hydroxylated monoclinic HfO2(-111) surface (2.3 terminal OH/nm², 2.3 bridging OH/nm²), surface Hf atom (bonded to 6 O, and to O of the adsorbate; 1.8 Å below the adsorbate-free surface's top heavy atom) beside intact adsorbed HCOOH, surface coverage 0.76 nm⁻²
functional: HSE06 ΔSCF on r2SCAN+rVV10 geometries
remark: its lab check passed, but had no case like this; at best metastable, as a reacted form is lower; less sure for a transition metal in a compound
ΔEB(Hf 4f7/2) relative to the substrate line: 0.25 eV